crystal	space group	theory	bulk modulus [GPa]
Cs6InSb3	P21/m	r2SCAN+rVV10	15